DFT results

Within DFT (PBEsol), Ag2CdSiSe2Te2 (C2) is found to have a cell volume per atom of 27.5 Å³/atom.

Within PET-OMat-S (machine-learned potential), As3 B6 P1 Sb2 (P3m1) is found to have a cell volume per atom of 15.1 Å³/atom.

Within DFT (r2SCAN), Al2 Ga1 N3 (Immm) (uniaxially strained by -1.6% along [010]) is found to have a lowest optical-branch frequency at the BZ center (negative for an imaginary mode) of 184.5 cm-1, a κ$_{l}$,avg (300 K) of 29.31 W/m·K and a κ$_{l}$,avg (300 K, no isotope scattering) of 29.56 W/m·K.

K3 Sc3 Se5 Te1 (Cm) was studied in DFT (PBEsol), where its ΔH$_{f}$ equals -1.56 eV/atom.

Au1 K5 O2 S1 (P4/mmm) was studied in hybrid DFT (HSE06), where its computed direct gap E$_{g}$,dir equals 2.791 eV.

Within MACE-MPA-0 (machine-learned potential), Al3 Cu2 Pd1 Zr3 (P-62m) is found to have a cell volume per atom of 17.2 Å³/atom.

Within optB86b-vdW, Al1 Pt1 Si1 (P4/nmm) (lattice fixed to that of PtGaSi) is found to have a computed electronic band gap of 0.00 eV.

Within PET-OMat-S (machine-learned potential), BaSrCa2Li (P4/mmm) is found to have a cell volume per atom of 47.0 Å³/atom.

Ga4BP4Sb (R3m) (at 9 GPa) was studied in DFT (r2SCAN), where its density of electronic states g(E) within roughly 0.2 eV on either side of the Fermi level equals 0.105 states/eV per atom.

Bi2 S2 Te1 (I4/mmm) was studied in DFT-LDA, where its ΔH$_{f}$ equals -0.21 eV/atom.

Ge2 Ni2 Pd1 Ru1 (P4mm) was studied in DFT (PBEsol), where its elastic stiffness constant C$_{33}$ equals 321.4 GPa, its elastic stiffness constant C$_{44}$ equals 63.77 GPa, its ħω_p (directional average) equals 2.563 eV, its in-plane Drude plasma frequency equals 2.506 eV, its c-axis unscreened plasma energy equals 2.675 eV and its mean ρ$_{0}$ × λ over crystal directions equals 19.64 10⁻¹⁶ Ω m².

Within SG4, CsNaPH (P3m1) is found to have a static k value of 10.7.